Crystal	System	Method	Remark	Result
S–Hf pair (neutral atoms, isolated)	lowest electronic state found, classical scattering by the repulsive part of the potential, Hf striking S at rest, by laboratory energy	scalar-relativistic r²SCAN	not checked against measurements	stopping cross section due to elastic nuclear collisions at 657 eV 682 eV Å²; stopping cross section due to elastic nuclear collisions at 1970 eV 1260 eV Å²; stopping cross section due to elastic nuclear collisions at 6567 eV 2210 eV Å²; stopping cross section due to elastic nuclear collisions at 19702 eV 3420 eV Å²
Cl–Cd pair (neutral atoms, isolated)	lowest electronic state found, classical scattering by the repulsive part of the potential, Cl striking Cd at rest, by laboratory energy	scalar-relativistic r²SCAN	not checked against measurements; the basis may hold a barely bound electron too tightly	stopping cross section due to elastic nuclear collisions at 3946 eV 915 eV Å²
B–P pair (neutral atoms, isolated)	lowest electronic state found, classical scattering by the repulsive part of the potential, B striking P at rest, by laboratory energy	scalar-relativistic r²SCAN	not checked against measurements	stopping cross section due to elastic nuclear collisions at 135 eV 91.6 eV Å²; stopping cross section due to elastic nuclear collisions at 405 eV 133 eV Å²; stopping cross section due to elastic nuclear collisions at 1349 eV 180 eV Å²; stopping cross section due to elastic nuclear collisions at 4047 eV 189 eV Å²
N–Br pair (neutral atoms, isolated)	lowest electronic state found, classical scattering by the repulsive part of the potential, N striking Br at rest, by laboratory energy	scalar-relativistic r²SCAN	not checked against measurements	stopping cross section due to elastic nuclear collisions at 118 eV 75.1 eV Å²; stopping cross section due to elastic nuclear collisions at 353 eV 131 eV Å²; stopping cross section due to elastic nuclear collisions at 1175 eV 200 eV Å²; stopping cross section due to elastic nuclear collisions at 3526 eV 261 eV Å²
Mg–Br pair (neutral atoms, isolated)	lowest electronic state found, classical scattering by the repulsive part of the potential, Mg striking Br at rest, by laboratory energy	scalar-relativistic r²SCAN	not checked against measurements; the basis may hold a barely bound electron too tightly	stopping cross section due to elastic nuclear collisions at 391 eV 262 eV Å²; stopping cross section due to elastic nuclear collisions at 1304 eV 435 eV Å²; stopping cross section due to elastic nuclear collisions at 3913 eV 592 eV Å²
an isolated pair of neutral Co and Bi atoms	lowest electronic state found, classical scattering by the repulsive part of the potential, Bi striking Co at rest, by laboratory energy	scalar-relativistic r²SCAN	not checked against measurements	stopping cross section due to elastic nuclear collisions at 455 eV 742 eV Å²; stopping cross section due to elastic nuclear collisions at 1364 eV 1430 eV Å²; stopping cross section due to elastic nuclear collisions at 4546 eV 2650 eV Å²; stopping cross section due to elastic nuclear collisions at 13638 eV 4400 eV Å²
Ag–Te pair (neutral atoms, isolated)	lowest electronic state found, classical scattering by the repulsive part of the potential, Te striking Ag at rest, by laboratory energy	scalar-relativistic r²SCAN	not checked against measurements	stopping cross section due to elastic nuclear collisions at 218 eV 582 eV Å²; stopping cross section due to elastic nuclear collisions at 655 eV 1160 eV Å²; stopping cross section due to elastic nuclear collisions at 2183 eV 2180 eV Å²; stopping cross section due to elastic nuclear collisions at 6549 eV 3550 eV Å²
an isolated pair of neutral Fe and Nb atoms	lowest electronic state found, classical scattering by the repulsive part of the potential, Fe striking Nb at rest, by laboratory energy	scalar-relativistic r²SCAN	not checked against measurements	stopping cross section due to elastic nuclear collisions at 160 eV 263 eV Å²; stopping cross section due to elastic nuclear collisions at 480 eV 520 eV Å²; stopping cross section due to elastic nuclear collisions at 1601 eV 1010 eV Å²; stopping cross section due to elastic nuclear collisions at 4803 eV 1590 eV Å²
Lu–Tl pair (neutral atoms, isolated)	lowest electronic state found, classical scattering by the repulsive part of the potential, Lu striking Tl at rest, by laboratory energy	scalar-relativistic r²SCAN	not checked against measurements	stopping cross section due to elastic nuclear collisions at 186 eV 533 eV Å²; stopping cross section due to elastic nuclear collisions at 557 eV 1040 eV Å²; stopping cross section due to elastic nuclear collisions at 1856 eV 2050 eV Å²; stopping cross section due to elastic nuclear collisions at 5568 eV 3600 eV Å²
an isolated pair of neutral He and Mn atoms	lowest electronic state found, classical scattering by the repulsive part of the potential, Mn striking He at rest, by laboratory energy	scalar-relativistic r²SCAN	not checked against measurements	stopping cross section due to elastic nuclear collisions at 1473 eV 223 eV Å²; stopping cross section due to elastic nuclear collisions at 4418 eV 315 eV Å²; stopping cross section due to elastic nuclear collisions at 14726 eV 411 eV Å²; stopping cross section due to elastic nuclear collisions at 44177 eV 415 eV Å²
Ga–Te pair (neutral atoms, isolated)	lowest electronic state found, classical scattering by the repulsive part of the potential, Ga striking Te at rest, by laboratory energy	scalar-relativistic r²SCAN	not checked against measurements	stopping cross section due to elastic nuclear collisions at 155 eV 321 eV Å²; stopping cross section due to elastic nuclear collisions at 464 eV 618 eV Å²; stopping cross section due to elastic nuclear collisions at 1546 eV 1160 eV Å²; stopping cross section due to elastic nuclear collisions at 4639 eV 1820 eV Å²
Nb–Hg pair (neutral atoms, isolated)	lowest electronic state found, classical scattering by the repulsive part of the potential, Nb striking Hg at rest, by laboratory energy	scalar-relativistic r²SCAN	not checked against measurements	stopping cross section due to elastic nuclear collisions at 146 eV 344 eV Å²; stopping cross section due to elastic nuclear collisions at 439 eV 665 eV Å²; stopping cross section due to elastic nuclear collisions at 1463 eV 1290 eV Å²; stopping cross section due to elastic nuclear collisions at 4389 eV 2150 eV Å²
B–S pair (neutral atoms, isolated)	lowest electronic state found, classical scattering by the repulsive part of the potential, S striking B at rest, by laboratory energy	scalar-relativistic r²SCAN	not checked against measurements	stopping cross section due to elastic nuclear collisions at 397 eV 280 eV Å²; stopping cross section due to elastic nuclear collisions at 1190 eV 406 eV Å²; stopping cross section due to elastic nuclear collisions at 3966 eV 544 eV Å²; stopping cross section due to elastic nuclear collisions at 11897 eV 581 eV Å²
an isolated pair of neutral As and Lu atoms	lowest electronic state found, classical scattering by the repulsive part of the potential, As striking Lu at rest, by laboratory energy	scalar-relativistic r²SCAN	not checked against measurements	stopping cross section due to elastic nuclear collisions at 143 eV 278 eV Å²; stopping cross section due to elastic nuclear collisions at 428 eV 532 eV Å²; stopping cross section due to elastic nuclear collisions at 1428 eV 1000 eV Å²; stopping cross section due to elastic nuclear collisions at 4285 eV 1680 eV Å²
Mg–I pair (neutral atoms, isolated)	lowest electronic state found, classical scattering by the repulsive part of the potential, Mg striking I at rest, by laboratory energy	scalar-relativistic r²SCAN	not checked against measurements	stopping cross section due to elastic nuclear collisions at 119 eV 128 eV Å²; stopping cross section due to elastic nuclear collisions at 357 eV 225 eV Å²; stopping cross section due to elastic nuclear collisions at 1192 eV 378 eV Å²; stopping cross section due to elastic nuclear collisions at 3575 eV 531 eV Å²
Zn–Tl pair (neutral atoms, isolated)	lowest electronic state found, classical scattering by the repulsive part of the potential, Tl striking Zn at rest, by laboratory energy	scalar-relativistic r²SCAN	not checked against measurements	stopping cross section due to elastic nuclear collisions at 413 eV 727 eV Å²; stopping cross section due to elastic nuclear collisions at 1238 eV 1410 eV Å²; stopping cross section due to elastic nuclear collisions at 4126 eV 2630 eV Å²; stopping cross section due to elastic nuclear collisions at 12378 eV 4390 eV Å²
Ar–Mo pair (neutral atoms, isolated)	lowest electronic state found, classical scattering by the repulsive part of the potential, Mo striking Ar at rest, by laboratory energy	scalar-relativistic r²SCAN	not checked against measurements	stopping cross section due to elastic nuclear collisions at 340 eV 578 eV Å²; stopping cross section due to elastic nuclear collisions at 1021 eV 1040 eV Å²; stopping cross section due to elastic nuclear collisions at 3402 eV 1780 eV Å²; stopping cross section due to elastic nuclear collisions at 10206 eV 2570 eV Å²
F–Cu pair (neutral atoms, isolated)	lowest electronic state found, classical scattering by the repulsive part of the potential, Cu striking F at rest, by laboratory energy	scalar-relativistic r²SCAN	not checked against measurements	stopping cross section due to elastic nuclear collisions at 434 eV 353 eV Å²; stopping cross section due to elastic nuclear collisions at 1303 eV 611 eV Å²; stopping cross section due to elastic nuclear collisions at 4345 eV 992 eV Å²; stopping cross section due to elastic nuclear collisions at 13034 eV 1370 eV Å²
Li–Cr pair (neutral atoms, isolated)	lowest electronic state found, classical scattering by the repulsive part of the potential, Li striking Cr at rest, by laboratory energy	scalar-relativistic r²SCAN	not checked against measurements	stopping cross section due to elastic nuclear collisions at 113 eV 36.2 eV Å²; stopping cross section due to elastic nuclear collisions at 340 eV 52.5 eV Å²; stopping cross section due to elastic nuclear collisions at 1133 eV 70.0 eV Å²; stopping cross section due to elastic nuclear collisions at 3400 eV 76.8 eV Å²
N–Ni pair (neutral atoms, isolated)	lowest electronic state found, classical scattering by the repulsive part of the potential, N striking Ni at rest, by laboratory energy	scalar-relativistic r²SCAN	not checked against measurements	stopping cross section due to elastic nuclear collisions at 124 eV 72.6 eV Å²; stopping cross section due to elastic nuclear collisions at 372 eV 128 eV Å²; stopping cross section due to elastic nuclear collisions at 1239 eV 215 eV Å²; stopping cross section due to elastic nuclear collisions at 3716 eV 274 eV Å²
Rb–Xe pair (neutral atoms, isolated)	lowest electronic state found, classical scattering by the repulsive part of the potential, Xe striking Rb at rest, by laboratory energy	scalar-relativistic r²SCAN	not checked against measurements	stopping cross section due to elastic nuclear collisions at 254 eV 751 eV Å²; stopping cross section due to elastic nuclear collisions at 761 eV 1310 eV Å²; stopping cross section due to elastic nuclear collisions at 2536 eV 2290 eV Å²; stopping cross section due to elastic nuclear collisions at 7609 eV 3600 eV Å²
an isolated pair of neutral O and Ni atoms	lowest electronic state found, classical scattering by the repulsive part of the potential, O striking Ni at rest, by laboratory energy	scalar-relativistic r²SCAN	not checked against measurements	stopping cross section due to elastic nuclear collisions at 127 eV 87.3 eV Å²; stopping cross section due to elastic nuclear collisions at 382 eV 152 eV Å²; stopping cross section due to elastic nuclear collisions at 1273 eV 255 eV Å²; stopping cross section due to elastic nuclear collisions at 3818 eV 339 eV Å²
Y–Os pair (neutral atoms, isolated)	lowest electronic state found, classical scattering by the repulsive part of the potential, Os striking Y at rest, by laboratory energy	scalar-relativistic r²SCAN	not checked against measurements	stopping cross section due to elastic nuclear collisions at 314 eV 650 eV Å²; stopping cross section due to elastic nuclear collisions at 942 eV 1320 eV Å²; stopping cross section due to elastic nuclear collisions at 3140 eV 2590 eV Å²; stopping cross section due to elastic nuclear collisions at 9419 eV 4320 eV Å²
Mg–Sb pair (neutral atoms, isolated)	lowest electronic state found, classical scattering by the repulsive part of the potential, Mg striking Sb at rest, by laboratory energy	scalar-relativistic r²SCAN	not checked against measurements	stopping cross section due to elastic nuclear collisions at 120 eV 126 eV Å²; stopping cross section due to elastic nuclear collisions at 360 eV 227 eV Å²; stopping cross section due to elastic nuclear collisions at 1200 eV 379 eV Å²